DFT results

Q: What does DD-PBE0 on HSE06 geometries give for bismuth at the gallium position (BiGa) in beta-Ga₂O₃ (C2/m) (charge +1, spin 1/2, on the Ga site with 6 O at a mean 2.00 Å, about Cs symmetry, nucleus: Ga with 6 O at 1.91 to 2.12 Å, 3.16 Å from the atom with the most spin, mean of 2 alike) (remark: the isotropic part lacks core polarization)?
A: The gallium-69 contact hyperfine constant is -13.6 MHz and the b(⁶⁹Ga) (axial hf term, A∥ = a + 2b) is 0.28 MHz.

Q: What does r2SCAN on HSE06 geometries give for the manganese-hydrogen pair (Mn_Ga–Hᵢ) in wurtzite GaN (charge 0, spin 5/2, about C3v symmetry, nucleus: Ga with 4 N at 1.94 to 1.99 Å, 4.46 Å from the atom with the most spin) (remark: the isotropic part lacks core polarization; in a test radical the isotropic part was over 25% off the all-electron value)?
A: The gallium-69 contact hyperfine constant is 21.5 MHz and the b(⁶⁹Ga) (axial hf term, A∥ = a + 2b) is 1.42 MHz.